{"compound": "antipolar orthorhombic (Pbca) Hf₀.₅Zr₀.₅O₂ doped with 6.25 cat.% Ga, charge-compensated by oxygen vacancies on 1.56% of the O sites", "system": "Hf₁₅Zr₁₅Ga₂O₆₃ SQS supercell, one configuration, matched to the polar phase's (001) plane at 0% biaxial strain, own lowest-energy orientation", "method": "r2SCAN+rVV10", "O effective coordination number": 3.4, "average bond length of O [angstrom]": 2.125}
{"compound": "palladium silicide", "space_group": "P6̄2m", "system": "free-standing (101̄0) nanofilm (thickness 1.12 nm), 14 atomic planes, Pd termination top and bottom, bulk-truncated d12(Pd–Si) = 0.34 Å, 300 K, I ∥ [12̄10]", "method": "RPBE on rescaled r2SCAN geometries", "remark": "not checked against measurements", "ballistic electrical conductance per unit transverse length [G₀/nm]": 4.80, "area-normalized ballistic conductance [×10¹⁵ S/m²]": 0.327, "conductance per unit cross section relative to bulk in the ballistic limit": 0.911, "ratio of electrical conductivity to that of the bulk for a common constant relaxation time": 0.616}
{"compound": "an isolated pair of neutral Ne and Hf atoms", "system": "lowest electronic state found, spin-unrestricted", "method": "scalar-relativistic r2SCAN", "S² expectation value at an internuclear distance of 1.2 Å": 1.01, "S² expectation value at an internuclear distance of 1.3 Å": 1.01, "S² expectation value at an internuclear distance of 1.4 Å": 1.01, "S² expectation value at an internuclear distance of 1.5 Å": 1.01, "S² expectation value at an internuclear distance of 1.6 Å": 1.01, "S² expectation value at an internuclear distance of 1.8 Å": 2.18}
{"compound": "gas-phase protolysis Rh(acac)(cod) + CH3OH → Rh(CH3O)(cod) + Hacac", "system": "Hacac: acetylacetone (enol), acac: acetylacetonate, cod: 1,5-cyclooctadiene", "method": "collision-limit rate theory on ωB97M-V//ωB97X-D3(BJ)", "remark": "this method missed its lab check on rates; no saddle was found, and the real rate may be far lower", "log10 P_rxn per collision (upper limit, 100 °C, high-P limit)": -17.6, "log10 P_rxn per collision (upper limit, 200 °C, high-P limit)": -13.6, "log10 P_rxn per collision (upper limit, 300 °C, high-P limit)": -11.0, "log10 P_rxn per collision (upper limit, 400 °C, high-P limit)": -9.1}
{"compound": "β-Ga₂O₃:Al (C2/m) with [Al] = 1.6×10²¹ cm⁻³ (4.17% of the Ga sites)", "system": "charge-neutral periodic doping, site bonded to 6 oxygen atoms, cell fixed to the undoped r2SCAN lattice, dopant site symmetry m, no spin-orbit interaction", "method": "LAK on r2SCAN geometries", "remark": "not checked against measurements; another form is close in energy, and other methods may prefer it", "ΔEV on doping (host-core aligned) [eV]": 0.020, "spectral weight PKm(k) of the valence band edge state [%]": 99, "VBM weight on Al [%]": 0.0, "CBM shift upon doping, with host-core alignment [eV]": 0.042, "fraction of spectral weight preserved at the conduction band edge [%]": 100, "projection of the CBM state onto Al [%]": 1.0}
{"compound": "amorphous indium gallium zinc oxide with an atomic ratio of In:Ga:Zn = 2:1:2", "system": "O atom (bonded to 2 In and 2 Zn at 1.90 to 2.29 Å), defect-free, melt-quenched sample 1", "method": "HSE06 on r2SCAN geometries", "remark": "such values missed their lab check; a learned potential made the glass", "¹⁷O quadrupole coupling constant (C_Q) [MHz]": 2.20}
{"compound": "monoclinic hafnium dioxide", "system": "point defect Nᵢ, μ_tot(q = 0) = 1 μB, μ_tot(q = -1) = 0 μB", "method": "HISS", "remark": "the host also self-traps holes; such values missed their lab check", "vertical emission energy for radiative hole capture at charge state -1 [eV]": 1.48, "Franck-Condon photoionization energy for hole release from charge 0 [eV]": 5.12}
{"compound": "a single Sn adatom on graphene", "method": "transition-state theory on PBEsol with r2SCAN+rVV10's prefactor", "remark": "the same calculation in r2SCAN+rVV10 missed its lab check on barriers; only a scale, as the barrier is under 3 kT", "per-path rate constant for hopping in the lowest-barrier direction at 25 °C [s⁻¹]": 3.2e+11, "per-path rate constant for hopping in the lowest-barrier direction at 100 °C [s⁻¹]": 3.4e+11, "per-path rate constant for hopping in the lowest-barrier direction at 250 °C [s⁻¹]": 3.6e+11, "per-path rate constant for hopping in the lowest-barrier direction at 400 °C [s⁻¹]": 3.7e+11}
{"compound": "wurtzite AlN with 16.7% Gd on the cation sublattice", "system": "(0001) growth plane, +3% biaxial strain, disorder represented by a single quasi-random Al₄₀Gd₈N₄₈ supercell", "method": "r2SCAN meta-GGA", "remark": "the same calculation in r2SCAN+rVV10 missed its lab check", "electronic dielectric constant in the basal plane": 4.88, "electronic contribution-only relative permittivity ε∞,33, 3 ∥ c": 4.97}
{"compound": "amorphous indium-zinc oxide (1:3 In:Zn)", "system": "Zn atom (bonded to 4 O; 2.92 Å from the defect) at an O vacancy (charge +2; the missing O was bonded to 4 In; nearest metals In at 2.2 Å, In at 2.5 Å, In at 2.6 Å, In at 2.6 Å and Zn at 2.9 Å)", "method": "LAK on r2SCAN geometries", "remark": "such values missed their lab check; a learned potential made the glass; the sign means little, as η is near 1", "⁶⁷Zn NQCC (C_Q) [MHz]": -15.0}
{"compound": "aluminum antimonide", "space_group": "F4̄3m", "system": "point defect Si_{Al}, q = +1, n_def = 1 × 10²⁰ cm⁻³, no scattering by free carriers", "method": "PBEsol (partly with r2SCAN force constants) + T-matrix and Boltzmann transport", "remark": "the same calculation in r2SCAN missed its lab check on dopants that give free carriers; the defect's scattering is probably a little low", "lattice thermal conductivity at 300 K with a boundary scattering length of 20 nm [W/mK]": 4.38, "lattice thermal conductivity at 300 K with a boundary scattering length of 100 nm [W/mK]": 10.1, "lattice thermal conductivity at 300 K with a boundary scattering length of 1000 nm [W/mK]": 21.1}
{"compound": "WOCl₄ + SiH₄ → WH(SiH₃O)Cl₄ (addition, gas phase)", "method": "transition-state theory with Eckart tunneling on ωB97M-V//ωB97X-D3(BJ)", "remark": "not checked against measurements; may be far slower at low pressure", "base-10 logarithm of the high-pressure-limit probability of reaction per collision at 100 °C": -18.7, "base-10 logarithm of the high-pressure-limit probability of reaction per collision at 200 °C": -15.6, "base-10 logarithm of the high-pressure-limit probability of reaction per collision at 300 °C": -13.6, "base-10 logarithm of the high-pressure-limit probability of reaction per collision at 400 °C": -12.1}